First-principles data

| crystal | system | method | remark | work function (WF) of the surface with the adsorbed species [eV] |
|---|---|---|---|---|
| Mo(110), with half a layer of O in threefold hollows (2×1) | adsorbed product of the step TiCl4 → TiCl3* + Cl*, coverage 0.89 per nm² | r2SCAN on r2SCAN+rVV10 geometries | the product may have lower forms | 5.37 |
| clean Ru(0001) | reacted NF3 (split into N (on Ru) and 3 × F (on Ru)), adsorbed at an areal density of 0.99/nm² | r2SCAN on r2SCAN+rVV10 geometries | other products may be lower | 5.71 |
| clean Ir(111) | reacted GeH4 (split into GeH (on Ir) and 3 × H (on Ir)), adsorbed at an areal density of 0.98/nm² | r2SCAN on r2SCAN+rVV10 geometries | other products may be lower | 4.92 |
| clean TiN(100) | reacted tBuCOOH (split into C5H9O2 (on Ti) and H (on Ti)), adsorbed at an areal density of 0.86/nm² | r2SCAN on r2SCAN+rVV10 geometries | other products may be lower | 3.25 |